Calculated properties

Calculations on the reaction Al(en)* + 3 F* → Al vacancy + AlF3(en)(g) (en = ethylenediamine) at a top Al atom (originally bonded to 3 O and 3 F) on fluorinated α-Al2O3(0001) with 15.3 F/nm² (1.37 nm^2 surface supercell) with rev-vdW-DF2//r2SCAN+rVV10 (remark: not checked against measurements) yield an energy to desorb the etch product of 2.69 eV.
With HSE06-D3(BJ)//r2SCAN+rVV10, we obtain for the reaction Hf(SCH3)4* + 4 H* (on O) → Hf vacancy holding 4 H + Hf(SCH3)4(g) at a top Hf atom (originally bonded to 6 O) on m-HfO2(-111), clean surface (1.31 nm^2 surface supercell) (remark: not checked against measurements; a state may be metastable; the last uptake includes an O atom's return to its site) an energy to desorb the etch product of 5.48 eV.
Calculations on the reaction Co(PEt3)2* + 2 Cl* → Co vacancy + CoCl2(PEt3)2(g) at a top Co atom (originally bonded to 5 Cl) on CoCl2 (10-14) (1.49 nm^2 surface supercell) with rev-vdW-DF2//r2SCAN+rVV10 (remark: not checked against measurements; another spin state is close in energy; crowded by its periodic images; its electronic state is in doubt) yield an energy to desorb the etch product of 1.48 eV.
With ωB97M-V//r2SCAN+rVV10, we obtain for the reaction GaCl2* + F* → Ga vacancy + GaFCl2(g) at a top Ga atom (originally bonded to 3 F and 2 O) on fluorine-passivated β-Ga2O3(010) with 11.6 fluorine atoms per nm² (1.37 nm^2 surface supercell) (remark: not checked against measurements; a state may be metastable; the surface is metastable, as it has a lower form) an energy to desorb the etch product of 4.49 eV.
Calculations on the reaction ZrBr* + 3 F* → Zr vacancy + ZrF3Br(g) at a top Zr atom (originally bonded to 6 F) on (100) surface of β-ZrF4 (1.54 nm^2 surface supercell) with HSE06-D3(BJ)//r2SCAN+rVV10 (remark: not checked against measurements) yield an energy to desorb the etch product of 3.09 eV.
With r2SCAN+rVV10, we obtain for the reaction Zn(PMe3)* + 2 Cl* → Zn vacancy + ZnCl2(PMe3)(g) at a top Zn atom (originally bonded to 4 Cl) on δ-ZnCl2 (100) slab (1.82 nm^2 surface supercell) (remark: not checked against measurements) an energy to desorb the etch product of 2.52 eV.
Calculations on the reaction La(py)2* + 3 F* → La vacancy + LaF3(py)2(g) (py = pyridine) at a top La atom (originally bonded to 9 F) on LaF3(0001) (1.33 nm² cell) with HSE06-D3(BJ)//r2SCAN+rVV10 (remark: not checked against measurements; a state may be metastable) yield an energy to desorb the etch product of 4.93 eV.
With rev-vdW-DF2//r2SCAN+rVV10, we obtain for the reaction AlH* + 2 F* → AlHF2(g) at the added Al atom (originally bonded to 5 F) on α-AlF3(01-12) with one added AlF3 unit (1.92 nm² cell) (remark: not checked against measurements) an energy to desorb the etch product of 2.76 eV.
Calculations on the reaction Hf(NMe2)* + 3 F* → Hf vacancy + HfF3(NMe2)(g) at a top Hf atom (originally bonded to 6 F) on amorphous HfF4 (1.39 nm^2 surface supercell) with ωB97M-V//r2SCAN+rVV10 (remark: not checked against measurements; one site of one small amorphous model) yield an energy to desorb the etch product of 3.38 eV.
With rev-vdW-DF2//r2SCAN+rVV10, we obtain for the reaction Al(Me2amd)* + 2 F* → Al vacancy + AlF2(Me2amd)(g) (Me2amd = N,N'-dimethylacetamidinate) at a top Al atom (originally bonded to 4 F and 2 O) on amorphous AlOF (in a rebuilt form of the surface, 1.39 nm² cell) (remark: not checked against measurements; one site of one small amorphous model) an energy to desorb the etch product of 4.66 eV.
Calculations on the reaction Zn(NH3)2* + 2 F* → Zn vacancy + ZnF2(NH3)2(g) at a top Zn atom (originally bonded to 5 F) on ZnF2 (110) (1.65 nm^2 surface supercell) with RPBE//r2SCAN+rVV10 (remark: not checked against measurements; a state may be metastable) yield an energy to desorb the etch product of 1.88 eV.
Calculations on the reaction Mg(NH2)* + Cl* → Mg vacancy + MgCl(NH2)(g) at a top Mg atom (originally bonded to 5 Cl) on MgCl2 (10-14) (1.56 nm^2 surface supercell) with RPBE//r2SCAN+rVV10 (remark: not checked against measurements) yield an energy to desorb the etch product of 2.52 eV.
Calculations on the reaction Sn(py)* + 4 F* → Sn vacancy + SnF4(py)(g) (py = pyridine) at a top Sn atom (originally bonded to 6 F) on SnF4(001) (1.65 nm² cell) with r2SCAN+rVV10 (remark: not checked against measurements) yield an energy to desorb the etch product of 5.00 eV.
With HSE06-D3(BJ)//r2SCAN+rVV10, we obtain for the reaction Ni(hfac)2* → Ni(hfac)2(g) at the added Ni atom (originally bonded to 4 Cl) on NiCl2(10-14) plus one NiCl2 unit (1.44 nm^2 surface supercell) (remark: not checked against measurements; a structure isn't fully relaxed; another spin state is close in energy; crowded by its periodic images) an energy to desorb the etch product of 1.56 eV.
With rev-vdW-DF2//r2SCAN+rVV10, we obtain for the reaction Ga(hfac)* + 2 F* → Ga vacancy + GaF2(hfac)(g) at a top Ga atom (originally bonded to 5 F) on amorphous GaF3 (1.39 nm^2 surface supercell) (remark: not checked against measurements; one site of one small amorphous model) an energy to desorb the etch product of 2.33 eV.
With rev-vdW-DF2//r2SCAN+rVV10, we obtain for the reaction LiBr* → Li vacancy + LiBr(g) at a top Li atom (originally bonded to 5 F) on LiF (100) (1.18 nm^2 surface supercell) (remark: not checked against measurements) an energy to desorb the etch product of 3.00 eV.
Calculations on the reaction Hf(acac)2* + 2 F* → Hf vacancy + HfF2(acac)2(g) at a top Hf atom (originally bonded to already come out onto the surface, 6.3 Å from its site, and has 6 F) on fluorinated monoclinic HfO2(-111), with 18.3 F per nm² (in a rebuilt form of the surface, 1.31 nm² cell) with HSE06-D3(BJ)//r2SCAN+rVV10 (remark: not checked against measurements; the surface has many rebuilt forms, and lower ones may exist; the surface is metastable, as it has a lower form) yield an energy to desorb the etch product of 3.98 eV.
With RPBE//r2SCAN+rVV10, we obtain for the reaction Cu(C2H5)2* → Cu vacancy + Cu(C2H5)2(g) at a top Cu atom (originally bonded to 4 Cl) on CuCl2(001) (1.67 nm² cell) (remark: not checked against measurements; a lower magnetic state may exist; a state may be metastable; an electron also moves, which the equation doesn't show; its electronic state is in doubt) an energy to desorb the etch product of 1.45 eV.
With r2SCAN+rVV10, we obtain for the reaction Ti(hfac)4* → Ti vacancy + Ti(hfac)4(g) at a top Ti atom (originally bonded to 4 O and 2 F) on anatase TiO2(101) covered with 10.3 F per nm² (1.16 nm^2 surface supercell) (remark: not checked against measurements; crowded by its periodic images) an energy to desorb the etch product of 2.41 eV.
With RPBE//r2SCAN+rVV10, we obtain for the reaction La(THF)* + 3 Cl* → La vacancy + LaCl3(THF)(g) at a top La atom (originally bonded to 8 Cl) on LaCl3 (10-10) (1.96 nm^2 surface supercell) (remark: not checked against measurements) an energy to desorb the etch product of 1.66 eV.
Calculations on the reaction Hf(acac)4* → Hf(acac)4(g) at the added Hf atom (originally bonded to 6 F) on HfF4(100) plus one HfF4 unit (1.52 nm^2 surface supercell) with rev-vdW-DF2//r2SCAN+rVV10 (remark: not checked against measurements; a state may be metastable; crowded by its periodic images) yield an energy to desorb the etch product of 2.49 eV.
Calculations on the reaction Zn(tfac)2* → Zn vacancy + Zn(tfac)2(g) (tfac = trifluoroacetylacetonate) at a top Zn atom (originally bonded to 4 F and 1 O) on fluorinated wurtzite ZnO(10-10) with 11.9 F/nm² (1.34 nm^2 surface supercell) with HSE06-D3(BJ)//r2SCAN+rVV10 (remark: not checked against measurements; the surface is metastable, as it has a lower form) yield an energy to desorb the etch product of 2.18 eV.
Calculations on the reaction Y(HCOO)* + 2 F* → Y vacancy + YF2(HCOO)(g) at a top Y atom (originally bonded to 3 O and 3 F) on fluorinated bixbyite Y2O3(111) with 3.1 F/nm² (1.94 nm^2 surface supercell) with HSE06-D3(BJ)//r2SCAN+rVV10 (remark: not checked against measurements; a state may be metastable) yield an energy to desorb the etch product of 8.01 eV.
Calculations on the reaction Ni(hfac)2* → Ni(hfac)2(g) at the added Ni atom (originally bonded to 3 Ni) on Ni(111) slab with an adatom (1.30 nm^2 surface supercell) with rev-vdW-DF2//r2SCAN+rVV10 (remark: not checked against measurements; a structure isn't fully relaxed; another spin state is close in energy; crowded by its periodic images) yield an energy to desorb the etch product of 2.31 eV.
Calculations on the reaction In(Me2amd)3* → In vacancy + In(Me2amd)3(g) (Me2amd = N,N'-dimethylacetamidinate) at a top In atom (originally bonded to 6 F) on InF3 (01-12) (1.17 nm^2 surface supercell) with rev-vdW-DF2//r2SCAN+rVV10 (remark: not checked against measurements; a state may be metastable; crowded by its periodic images) yield an energy to desorb the etch product of 3.41 eV.
With r2SCAN+rVV10, we obtain for the reaction InI2* + F* → In vacancy + InFI2(g) at a top In atom (originally bonded to 3 O and 3 F) on fluorinated bixbyite In2O3(111) with 3.4 F/nm² (1.78 nm^2 surface supercell) (remark: not checked against measurements; a state may be metastable) an energy to desorb the etch product of 5.64 eV.